DFT results

Formula; System; Method; Remark; Result
elementary step SiClOCH(CH3)2* + * → CH3CH(CH3)O* + SiCl* on Si-terminated TiSi2(111) in the C54 phase; -; harmonic transition-state theory on r2SCAN+rVV10//rev-vdW-DF2; the same calculation in rev-vdW-DF2 missed its lab check on barriers; "lg(k_fwd/s⁻¹) at 200 °C 3.7; lg(k_fwd/s⁻¹) at 300 °C 5.1; lg(k_fwd/s⁻¹) at 400 °C 6.1; log10 kb (s⁻¹ per site, unit coverages) at 300 °C 7.8"
decomposition of surface-bound AlHCl2 to surface-bound AlCl2 and hydrogen adatom on Ni(111); -; harmonic transition-state theory on RPBE//rev-vdW-DF2; the saddle is mainly another motion than the bond's breaking; "lg(k_fwd/s⁻¹) at 200 °C 11.5; lg(k_fwd/s⁻¹) at 300 °C 11.7; lg(k_fwd/s⁻¹) at 400 °C 11.9; log10 kb (s⁻¹ per site, unit coverages) at 300 °C 3.1; log10 of the reactive sticking coefficient at 300 °C -0.1"
Ti(NH3)I3* → TiI3* + NH3* on N/Ti-terminated TiN(100); -; harmonic transition-state theory on optB88-vdW//rev-vdW-DF2; "the same calculation in rev-vdW-DF2 missed its lab check on barriers; the saddle has no imaginary mode on a rigid slab"; "lg(k_fwd/s⁻¹) at 200 °C 8.2; lg(k_fwd/s⁻¹) at 300 °C 9.0; lg(k_fwd/s⁻¹) at 400 °C 9.5"
carbon-depositing step CCN* → CN* + C* on mixed nickel/silicon-terminated NiSi(111); -; harmonic transition-state theory on optB88-vdW//rev-vdW-DF2; the same calculation in rev-vdW-DF2 missed its lab check on barriers; "lg(k_fwd/s⁻¹) at 200 °C -7.0; lg(k_fwd/s⁻¹) at 300 °C -3.3; lg(k_fwd/s⁻¹) at 400 °C -0.7"
RhH(CO)2* + H* → Rh(CO)2* + H2* step on the (111) surface of Rh; -; harmonic transition-state theory on RPBE//rev-vdW-DF2; the barrier may be too low, as DFT didn't follow the whole path; "log10 k_fwd (s⁻¹ per site, unit coverages) at 200 °C 8.6; log10 k_fwd (s⁻¹ per site, unit coverages) at 300 °C 9.9; log10 k_fwd (s⁻¹ per site, unit coverages) at 400 °C 10.8; log10 kb (s⁻¹ per site, unit coverages) at 300 °C 12.5"
cyclo[C(C(CH)(CH2))CCHC(CH3)CHCH]* + O* → cyclo[C(C(CH)(CH2))CCHC(CH2)CHCH]* + OH* on Ru(10-15); -; harmonic transition-state theory on optB88-vdW//rev-vdW-DF2; the same calculation in rev-vdW-DF2 missed its lab check on barriers; "log10 k_fwd (s⁻¹ per site, unit coverages) at 200 °C -3.9; log10 k_fwd (s⁻¹ per site, unit coverages) at 300 °C -0.9; log10 k_fwd (s⁻¹ per site, unit coverages) at 400 °C 1.1; log10 kb (s⁻¹ per site, unit coverages) at 300 °C -0.9"
SiCl3* → SiCl2* + Cl* on the Si-terminated Mo3Si(110) surface; -; harmonic transition-state theory on optB88-vdW//rev-vdW-DF2; the same calculation in rev-vdW-DF2 missed its lab check on barriers; "lg(k_fwd/s⁻¹) at 200 °C 9.3; lg(k_fwd/s⁻¹) at 300 °C 10.0; lg(k_fwd/s⁻¹) at 400 °C 10.4; log10 kb (s⁻¹ per site, unit coverages) at 300 °C 11.0"
CH3C* + O* → CH2C* + OH* step on the (111) surface of Pt; -; harmonic transition-state theory on rev-vdW-DF2; this method missed its lab check on barriers; "log10 k_fwd (s⁻¹ per site, unit coverages) at 200 °C -1.5; log10 k_fwd (s⁻¹ per site, unit coverages) at 300 °C 1.0; log10 k_fwd (s⁻¹ per site, unit coverages) at 400 °C 2.8; log10 kb (s⁻¹ per site, unit coverages) at 300 °C 4.5"
Ti(CH3)Cl* dissociation to Ti(CH3)* + Cl* on the (110) face of the γ phase of TiAl, Al-terminated; -; harmonic transition-state theory on rev-vdW-DF2; this method missed its lab check on barriers; "lg(k_fwd/s⁻¹) at 200 °C 2.5; lg(k_fwd/s⁻¹) at 300 °C 4.3; lg(k_fwd/s⁻¹) at 400 °C 5.5; log10 kb (s⁻¹ per site, unit coverages) at 300 °C 12.2"
ligand dissociation (Al(CH3CH(CH2)CH3)3Cl* → Al(CH3CH(CH2)CH3)2Cl* + CH3CH(CH2)CH3*) on the Al/Co termination of CoAl(110); -; harmonic transition-state theory on r2SCAN+rVV10//rev-vdW-DF2; "the same calculation in rev-vdW-DF2 missed its lab check on barriers; an earlier saddle may be higher; the slab's lower magnetic state isn't used"; "lg(k_fwd/s⁻¹) at 200 °C 7.8; lg(k_fwd/s⁻¹) at 300 °C 8.7; lg(k_fwd/s⁻¹) at 400 °C 9.3; log10 kb (s⁻¹ per site, unit coverages) at 300 °C -2.6"
reaction Ni(tmeda)Cl2* + Si* → Ni(tmeda)Cl* + SiCl* on Ni-terminated δ-Ni2Si(100) (axes b < a < c); tmeda: tetramethylethylenediamine; harmonic transition-state theory on rev-vdW-DF2; "this method missed its lab check on barriers; the surface itself rearranges"; "log10 k_fwd (s⁻¹ per site, unit coverages) at 200 °C 5.1; log10 k_fwd (s⁻¹ per site, unit coverages) at 300 °C 6.6; log10 k_fwd (s⁻¹ per site, unit coverages) at 400 °C 7.6; log10 kb (s⁻¹ per site, unit coverages) at 300 °C -4.7"
the reaction SiHF* → SiH* + F* on Mo(321); -; harmonic transition-state theory on RPBE//rev-vdW-DF2; -; "lg(k_fwd/s⁻¹) at 200 °C 7.1; lg(k_fwd/s⁻¹) at 300 °C 8.1; lg(k_fwd/s⁻¹) at 400 °C 8.7; log10 kb (s⁻¹ per site, unit coverages) at 300 °C 4.2"
dissociation of Ru(CH3CH(CH2)CH3)F4* into Ru(CH3C(CH2)CH3)F4* and H* on Al-terminated RuAl(100); -; harmonic transition-state theory on r2SCAN+rVV10//rev-vdW-DF2; the same calculation in rev-vdW-DF2 missed its lab check on barriers; "lg(k_fwd/s⁻¹) at 200 °C -8.3; lg(k_fwd/s⁻¹) at 300 °C -4.6; lg(k_fwd/s⁻¹) at 400 °C -2.0; log10 kb (s⁻¹ per site, unit coverages) at 300 °C -7.5"
MoOCl4* dissociation to MoOCl3* and Cl* on the Mo/N termination of β-Mo2N(001); -; harmonic transition-state theory on r2SCAN+rVV10//rev-vdW-DF2; "the same calculation in rev-vdW-DF2 missed its lab check on barriers; it probably has a faster way to split"; "lg(k_fwd/s⁻¹) at 200 °C 11.6; lg(k_fwd/s⁻¹) at 300 °C 11.8; lg(k_fwd/s⁻¹) at 400 °C 12.0; log10 kb (s⁻¹ per site, unit coverages) at 300 °C 2.8; log10 of the reactive sticking coefficient at 300 °C 0.0"
SiN* → N* + Si* on Al-terminated Al3Ti(110); -; harmonic transition-state theory on rev-vdW-DF2; this method missed its lab check on barriers; "lg(k_fwd/s⁻¹) at 200 °C 7.4; lg(k_fwd/s⁻¹) at 300 °C 8.3; lg(k_fwd/s⁻¹) at 400 °C 9.0; log10 kb (s⁻¹ per site, unit coverages) at 300 °C 8.5"
H loss from cyclo[CH(O)CH2CHCHCHCH2CH2CH]* to the surface, giving cyclo[CH(O)CH2CHCHCHCHCH2CH]* + H*, on Cu(111); -; harmonic transition-state theory on r2SCAN+rVV10//rev-vdW-DF2; the same calculation in rev-vdW-DF2 missed its lab check on barriers; "lg(k_fwd/s⁻¹) at 200 °C 7.3; lg(k_fwd/s⁻¹) at 300 °C 8.4; lg(k_fwd/s⁻¹) at 400 °C 9.1; log10 kb (s⁻¹ per site, unit coverages) at 300 °C 7.5"
dissociation of adsorbed CH3CH2CH2CH into adsorbed CH3CH2CH2C and H on the Al/Ni-terminated NiAl(110) surface; -; harmonic transition-state theory on optB88-vdW//rev-vdW-DF2; the same calculation in rev-vdW-DF2 missed its lab check on barriers; "lg(k_fwd/s⁻¹) at 200 °C 10.1; lg(k_fwd/s⁻¹) at 300 °C 10.7; lg(k_fwd/s⁻¹) at 400 °C 11.2; log10 kb (s⁻¹ per site, unit coverages) at 300 °C 7.3"
fragmentation of cyclo[CH(SiH)CHCHCHCH] into Cp and SiH (all species adsorbed) on the (210) plane of TiSi (Si termination, axes ordered b < c < a); -; harmonic transition-state theory on RPBE//rev-vdW-DF2; -; "lg(k_fwd/s⁻¹) at 200 °C 6.2; lg(k_fwd/s⁻¹) at 300 °C 7.5; lg(k_fwd/s⁻¹) at 400 °C 8.4; log10 kb (s⁻¹ per site, unit coverages) at 300 °C 5.5"
reaction Si3H8* → SiH3SiHSiH3* + H* on Si-terminated CoSi2(111) precovered with 6.3 CH2CHCH2 per nm²; slab cell with a surface area of 1.12 nm²; harmonic transition-state theory on r2SCAN+rVV10//rev-vdW-DF2; "the same calculation in rev-vdW-DF2 missed its lab check on clean surfaces' barriers; the surface itself rearranges; the search may have missed a lower arrangement of the layer; the barrier may be too low, as DFT didn't follow the whole path"; "lg(k_fwd/s⁻¹) at 200 °C -13.3; lg(k_fwd/s⁻¹) at 300 °C -9.1; lg(k_fwd/s⁻¹) at 400 °C -6.1; log10 of the reactive uptake coefficient at 300 °C, excluding site blocking by the layer -21.8"
TaBr5* → TaBr4* + Br* on the Si-terminated TaSi2(10-12) surface; -; harmonic transition-state theory on rev-vdW-DF2; this method missed its lab check on barriers; "lg(k_fwd/s⁻¹) at 200 °C 10.5; lg(k_fwd/s⁻¹) at 300 °C 10.9; lg(k_fwd/s⁻¹) at 400 °C 11.1; log10 kb (s⁻¹ per site, unit coverages) at 300 °C 2.9; log10 of the reactive sticking coefficient at 300 °C 0.0"
reaction Ir(acac)(CO)2* + H* → Ir(CO)2* + Hacac* on Al/Ir-terminated IrAl(110); Hacac: acetylacetone (enol), acac: acetylacetonate; harmonic transition-state theory on RPBE//rev-vdW-DF2; "the saddle is only one stage's, and another may be higher; DFT didn't follow the whole path"; "log10 k_fwd (s⁻¹ per site, unit coverages) at 200 °C -8.0; log10 k_fwd (s⁻¹ per site, unit coverages) at 300 °C -4.5; log10 k_fwd (s⁻¹ per site, unit coverages) at 400 °C -2.1; log10 kb (s⁻¹ per site, unit coverages) at 300 °C -0.1"
CH2CH(ads) → CH2C(ads) + H(ads) on Al-terminated θ-phase CuAl2(001); -; harmonic transition-state theory on r2SCAN+rVV10//rev-vdW-DF2; the same calculation in rev-vdW-DF2 missed its lab check on barriers; "lg(k_fwd/s⁻¹) at 200 °C 0.5; lg(k_fwd/s⁻¹) at 300 °C 2.8; lg(k_fwd/s⁻¹) at 400 °C 4.4; log10 kb (s⁻¹ per site, unit coverages) at 300 °C 9.5"
the reaction Al(C2H5)3F* + TaF4* → Al(C2H5)2F* + Ta(C2H5)F4* on Al-terminated Al3Ta(110); -; harmonic transition-state theory on r2SCAN+rVV10//rev-vdW-DF2; "the same calculation in rev-vdW-DF2 missed its lab check on barriers; the saddle is only one stage's, and another may be higher; DFT didn't follow the whole path"; "log10 k_fwd (s⁻¹ per site, unit coverages) at 200 °C 6.2; log10 k_fwd (s⁻¹ per site, unit coverages) at 300 °C 7.3; log10 k_fwd (s⁻¹ per site, unit coverages) at 400 °C 8.1; log10 kb (s⁻¹ per site, unit coverages) at 300 °C 3.6"
decomposition of surface-bound CH2NC(CH3)NC to surface-bound CHNC(CH3)NC and hydrogen adatom on Ir(111); -; harmonic transition-state theory on optB88-vdW//rev-vdW-DF2; the same calculation in rev-vdW-DF2 missed its lab check on barriers; "lg(k_fwd/s⁻¹) at 200 °C 8.3; lg(k_fwd/s⁻¹) at 300 °C 9.1; lg(k_fwd/s⁻¹) at 400 °C 9.8; log10 kb (s⁻¹ per site, unit coverages) at 300 °C 7.0"